First-principles data

SnSr2Ba2S5 in Cm; vdW-DF2; formation energy from the elements: -2.21 eV atom⁻¹
Cu2Au3 in I4/mmm; HSE06 (remark: doubtful: it includes the strain energy of another functional's geometry); formation energy from the elements: -0.07 eV atom⁻¹
Sc2GaIn3P6 in C222; MS0; formation energy from the elements: -0.53 eV atom⁻¹
In5Ga3Se5S3 in Cm; PET-OMat-S+D3(BJ) (machine-learned potential); formation energy from the elements: -0.54 eV atom⁻¹
ZnV2N in R-3m; SG4 (remark: doubtful: it includes the strain energy of another functional's geometry); formation energy from the elements: -0.74 eV atom⁻¹
ScYNa2Se4 in P2/m; PBEsol; formation energy from the elements: -1.65 eV atom⁻¹
Ta2Se3 in P21/m; HSE06 (remark: doubtful: it includes the strain energy of another functional's geometry); formation energy from the elements: -0.87 eV atom⁻¹
CdBeSe2 in Pmc21; r2SCAN+D3(BJ); formation energy from the elements: -0.78 eV atom⁻¹
Al5Ni4Ru in P4/mmm; PBEsol; formation energy from the elements: -0.67 eV atom⁻¹
Nb2VAlO8 in Cm; LDA (remark: doubtful: it includes the strain energy of another functional's geometry); formation energy from the elements: -3.06 eV atom⁻¹
Ni2AuAgSn4 in C2/m; HSE06 (remark: doubtful: it includes the strain energy of another functional's geometry); formation energy from the elements: -0.17 eV atom⁻¹
Mo2YLaO8 in I-4m2; HSE06 (remark: doubtful: it includes the strain energy of another functional's geometry); formation energy from the elements: -2.64 eV atom⁻¹
Ru2PO5 in I41/amd; PBEsol; formation energy from the elements: -1.30 eV atom⁻¹
Ga6YLa2 in R-3m; AM05 (remark: doubtful: it includes the strain energy of another functional's geometry); formation energy from the elements: -0.70 eV atom⁻¹
AgCs5Br4 in I4/mmm; PET-OMat-S (machine-learned potential); formation energy from the elements: -1.52 eV atom⁻¹
Ti2ScN2 in Immm; vdW-DF2 (remark: doubtful: it includes the strain energy of another functional's geometry); formation energy from the elements: -1.48 eV atom⁻¹
ZrGeSeTe3 in Cmc21; LDA (remark: doubtful: it includes the strain energy of another functional's geometry); formation energy from the elements: -0.61 eV atom⁻¹
Al5As3Sb2 in Imm2; PBEsol; formation energy from the elements: -0.28 eV atom⁻¹
SnZnPAs in I212121; HSE06; formation energy from the elements: -0.26 eV atom⁻¹
Zr4N3O in Cmmm; r2SCAN; formation energy from the elements: -2.12 eV atom⁻¹
VZrHfSe6 in R3; MACE-MPA-0 (machine-learned potential) (remark: doubtful: it includes the strain energy of another functional's geometry); formation energy from the elements: -1.07 eV atom⁻¹
barium hexafluorosilicate in R-3m; LDA (remark: doubtful: it includes the strain energy of another functional's geometry); formation energy from the elements: -3.88 eV atom⁻¹; vs measured: formation enthalpy = -2894 kJ/mol (298 K)
Tl2PdCl6 in Fm-3m; PBEsol; formation energy from the elements: -0.78 eV atom⁻¹
NaCNS in Pnma; HSE06; formation energy from the elements: -0.38 eV atom⁻¹; vs measured: formation enthalpy = -174.5 kJ/mol (298.15 K)
Al5Ru in I4/mcm; HSE06; formation energy from the elements: -0.42 eV atom⁻¹
Y3Sb2S in P-3m1; r2SCAN+D3(BJ); formation energy from the elements: -1.71 eV atom⁻¹
Bi2PdRhBa in P21/m; SevenNet-0 (machine-learned potential); formation energy from the elements: -0.60 eV atom⁻¹
Y3ScIr4 in P4/mmm; LDA (remark: doubtful: it includes the strain energy of another functional's geometry); formation energy from the elements: -0.83 eV atom⁻¹
W3LuLaO12 in Cc; BEEF-vdW (remark: doubtful: it includes the strain energy of another functional's geometry); formation energy from the elements: -2.67 eV atom⁻¹
SnCs2Br2Cl2I2 in Fmmm; SCAN+rVV10 (remark: doubtful: it includes the strain energy of another functional's geometry); formation energy from the elements: -1.55 eV atom⁻¹
Pt5Co in Cmmm; MACE-MPA-0 (machine-learned potential); formation energy from the elements: -0.05 eV atom⁻¹
TiHfN2 in C2/m; PBEsol; formation energy from the elements: -1.93 eV atom⁻¹